Computed values

- bare TiN(100) surface, reaction [C2H5S]* + Ru(EtCp)2 → EtCp* + [C2H5S]Ru(EtCp) (Ru(EtCp)2 = bis(ethylcyclopentadienyl)ruthenium) at a full inhibitor layer of diethyl disulfide (bound by Et2S2 → 2 C2H5S*; 2.8 per nm²), less one molecule per cell,, 1.78 nm² of surface per supercell: optB88-vdW//r2SCAN+rVV10 (remark: not checked against measurements; from a constrained structure, not a true saddle; the constraint may raise the top) apparent barrier (transition state vs. separated reactants) 1.66 eV, activation energy from the adsorbed state 2.64 eV
- aminated m-HfO2(001) (3.8 μ-NH2 and 3.8 μ-OH per nm²), reaction Mo(CO)6 → MoC6O6* (in which its C bonds to the surface's O), 1.06 nm² of surface per supercell: optB88-vdW//r2SCAN+rVV10 (remark: not checked against measurements; the slab has a lower form) energy of the adsorbed products relative to the separated reactants -0.16 eV
- pristine Ru(10-10), tetrakis(dimethylamido)hafnium adsorbed on a full inhibitor layer of (dimethylamino)trimethylsilane (bound by SiMe3(NMe2) → SiC5H14N* + ½ H2; 2.2 per nm²), less one molecule per cell,, 0.92 nm² of surface per supercell: rev-vdW-DF2//r2SCAN+rVV10 (remark: not checked against measurements; crowded by its periodic images; its electronic state is in doubt; r2SCAN+rVV10's magnetism here may be an artefact) E_ads of the molecule (negative = bound) -1.11 eV
- bare W(110), reaction Hf(NMe2)4 → Hf(NMe2)3* + NMe2* (Hf(NMe2)4 = tetrakis(dimethylamido)hafnium) at a full inhibitor layer of 1-octanethiol (bound by OctSH → C8H17S* + ½ H2; 6.1 per nm²), less one molecule per cell,, 1.48 nm² cell, gas at 10 Pa: transition-state theory on optB88-vdW//r2SCAN+rVV10 (remark: not checked against measurements; from a constrained structure, not a true saddle; the inhibitors move aside, over an unknown barrier; with estimated vibrations) common logarithm of the forward reaction rate coefficient (per second, from the adsorbed state) at 250 °C -64.6
- SiOCH model surface of methylated a-SiO2 (2.8 Si-CH3/nm², 1.4 OH/nm²), reaction O-H* + Ni(dmap)2 → O-Ni(dmap)* + Hdmap (Ni(dmap)2 = bis(1-dimethylamino-2-propoxo)nickel), 1.45 nm² of surface per supercell: r2SCAN+rVV10 (remark: this method missed its lab check on barriers; a lower path may exist; a spin crossing wasn't calculated; one patch of a glass that a learned potential made; the slab may have a lower form) activation energy from the adsorbed state 0.42 eV, apparent barrier (transition state vs. separated reactants) -0.89 eV
- pristine Cu(110), MoO2Cl2 adsorbed on a full inhibitor layer of (dimethylamino)trimethylsilane (bound by SiMe3(NMe2) → SiC5H14N* + ½ H2; 1.9 per nm²), less one molecule per cell,, 1.08 nm² of surface per supercell: transition-state theory on optB88-vdW//r2SCAN+rVV10 (remark: not checked against measurements; with estimated vibrations) Arrhenius activation energy of molecular desorption at 400 °C 1.89 eV, base-10 logarithm of the rate constant for desorption of the intact molecule in s⁻¹ at 250 °C -1.0, base-10 logarithm of the rate constant for desorption of the intact molecule in s⁻¹ at 400 °C 3.0, base-10 logarithm of the rate constant for desorption of the intact molecule in s⁻¹ at 550 °C 5.6